crystal; space group; case; experimental value; method; theoretical E_g (direct) [eV]
rhombohedral indium sulfide (In2S3); R-3m; nanosheet, 2 layers thick; bulk In2S3 (β, I41/amd): smallest direct gap = 2.03 eV (300 K, optical); DFT (LDA); 0.967